## gaseous Mo(C10H16Si)(CO)3 (C10H16Si has SMILES Cc1ccc([Si](C)(C)C)cc1), from the crystal with space group P21/c, 4 formula units per primitive cell, hypothetical packing copied from the Cr analogue
rev-vdW-DF2 results
permanent electric dipole moment (μ): 6.48 D
average Mo–C bond length: 2.232 angstrom

## gaseous SiH3, name: silyl radical
ωB97M-V without VV10//ωB97X-D3(BJ) results
net dipole moment: 0.11 D

## an isolated pair of neutral Al and As atoms, lowest electronic state found, positive if the As end is positive
scalar-relativistic r2SCAN results
electric dipole moment at an internuclear distance of 1.8 Å: -3.09 D
electric dipole moment at an internuclear distance of 2 Å: -1.78 D
electric dipole moment at an internuclear distance of 2.2 Å: -2.07 D

## gaseous CH3CH(CH3)OSiH2SiH3
ωB97X-D3(BJ) results
net dipole moment: 1.29 D

## an isolated pair of neutral Ti and Pd atoms, lowest electronic state found, positive if the Pd end is positive
scalar-relativistic r2SCAN results
electric dipole moment at an internuclear distance of 0.25 Å: 0.36 D
electric dipole moment at an internuclear distance of 0.3 Å: -0.03 D
electric dipole moment at an internuclear distance of 0.35 Å: -1.44 D
electric dipole moment at an internuclear distance of 0.4 Å: -3.23 D
electric dipole moment at an internuclear distance of 0.45 Å: -4.74 D
electric dipole moment at an internuclear distance of 0.5 Å: -3.18 D

## an isolated pair of neutral H and Re atoms, lowest electronic state found, positive if the Re end is positive
scalar-relativistic r2SCAN results
electric dipole moment at an internuclear distance of 0.3 Å: 0.28 D
electric dipole moment at an internuclear distance of 0.35 Å: 0.35 D
electric dipole moment at an internuclear distance of 0.4 Å: 0.41 D
electric dipole moment at an internuclear distance of 0.45 Å: 0.46 D
electric dipole moment at an internuclear distance of 0.5 Å: 0.51 D
electric dipole moment at an internuclear distance of 0.6 Å: 0.61 D

## gaseous POI2, name: diiodooxophosphorus
ωB97M-V without VV10//ωB97X-D3(BJ) results
net dipole moment: 2.27 D

## gaseous [GaF3]2
PBE0-D3(BJ) results
permanent electric dipole moment: 0.00 D
HOMO eigenvalue: -11.96 eV
calculated energy difference between the LUMO and the HOMO: 9.28 eV
ZPE: 38.1 kJ/mol
standard molar entropy S°_m(298 K): 419 J/(mol K)
harmonic frequency of the strongest IR band: 494 cm-1

## Cl–Cd pair (neutral atoms, isolated), positive sign corresponds to δ+ on Cd, lowest electronic state obtained
scalar-relativistic r2SCAN results
electric dipole moment at an internuclear distance of 1.3 Å: -0.03 D
electric dipole moment at an internuclear distance of 1.4 Å: 0.03 D
electric dipole moment at an internuclear distance of 1.5 Å: 0.16 D
electric dipole moment at an internuclear distance of 1.6 Å: 0.35 D
electric dipole moment at an internuclear distance of 1.8 Å: 0.93 D
electric dipole moment at an internuclear distance of 2 Å: 1.72 D

## gaseous Ga2(C10H22N2O2)(Me)4 (C10H22N2O2 has SMILES CC(C)(C)N([O-])CCN([O-])C(C)(C)C), from the crystal with space group C2/c, 2 formula units per primitive cell
rev-vdW-DF2 results
permanent electric dipole moment (μ): 4.09 D
average Ga–O bond length: 1.930 angstrom
average Ga–C bond length: 1.978 angstrom
average Ga–N bond length: 2.123 angstrom

## gaseous SnCl3(OSiH3)
PBE0-D3(BJ) results
permanent electric dipole moment: 0.59 D
HOMO eigenvalue: -9.15 eV
calculated energy difference between the LUMO and the HOMO: 6.24 eV
ZPE: 86.2 kJ/mol
standard molar entropy S°_m(298 K): 438 J/(mol K)
harmonic frequency of the strongest IR band: 960 cm-1

## gaseous MoO(OH)4
PBE0-D3(BJ) results
permanent electric dipole moment: 3.22 D
HOMO eigenvalue: -8.95 eV
calculated energy difference between the LUMO and the HOMO: 5.56 eV
ZPE: 153.6 kJ/mol
standard molar entropy S°_m(298 K): 378 J/(mol K)
harmonic frequency of the strongest IR band: 674 cm-1

## gaseous MoHCl3(thf)2, thf: tetrahydrofuran
PBE0-D3(BJ) results
permanent electric dipole moment: 6.79 D
HOMO eigenvalue: -6.04 eV
calculated energy difference between the LUMO and the HOMO: 3.47 eV
ZPE: 658.2 kJ/mol
standard molar entropy S°_m(298 K): 585 J/(mol K)
harmonic frequency of the strongest IR band: 900 cm-1

## gaseous Mo(HCOO)(OH)Cl2
ωB97X-D3(BJ) results
net dipole moment: 4.22 D

## gaseous BeCl2, from the crystal with space group Ibam, 2 formula units per primitive cell
rev-vdW-DF2 results
permanent electric dipole moment (μ): 0.00 D
lowest normal-mode frequency (harmonic): 234 cm-1

## O–Te pair (neutral atoms, isolated), positive sign corresponds to δ+ on Te, lowest electronic state obtained
scalar-relativistic r2SCAN results
electric dipole moment at an internuclear distance of 0.2 Å: -1.79 D
electric dipole moment at an internuclear distance of 0.25 Å: -2.30 D
electric dipole moment at an internuclear distance of 0.3 Å: -2.88 D
electric dipole moment at an internuclear distance of 0.35 Å: -3.81 D
electric dipole moment at an internuclear distance of 0.4 Å: -4.00 D
electric dipole moment at an internuclear distance of 0.45 Å: 1.69 D